First-principles data

Crystal & Method & Remark & Result \\
\hline
GaN–amorphous Sc$_{0.6}$Y$_{0.4}$O$_{0.91}$N$_{0.39}$ interface & r2SCAN with hybrid band edges & a learned potential made the glass; this method failed a lab check: barrier for electrons & conduction band offset (insulator relative to the semiconductor) 1.235 eV \\
F-43m TiCoSb(110) on Pmc21 ScAlN2(010) [wurtzite (10-10)] & r2SCAN+rVV10 & - & ideal work of separation 1.97 J/m^2; shortest nearest-neighbour distance across the interface 1.94 Å; interfacial dipole energy 2.00 eV \\